{"compound": "Ge(110):Cl", "system": "neutral S atom on Ge's site, in-plane supercell area 1.36 nm²", "method": "HSE06-D3(BJ)//r2SCAN+rVV10", "remark": "r2SCAN+rVV10 missed its lab check; includes a rearrangement of the surface; includes the strain of a crowded layer", "segregation energy from the sixth atomic layer to the second atomic layer, negative if favourable [eV]": -1.12, "ΔE_seg (L6 → L4), <0 favourable [eV]": -0.32}
{"compound": "H-covered AlN(000-1)", "system": "neutral In atom on Al's site, H on three top atoms in four, 1.00 nm² cell", "method": "HSE06-D3(BJ)//r2SCAN+rVV10", "remark": "r2SCAN+rVV10 missed its lab check", "segregation energy from the sixth atomic layer to the second atomic layer, negative if favourable [eV]": -0.21, "ΔE_seg (L6 → L4), <0 favourable [eV]": -0.13}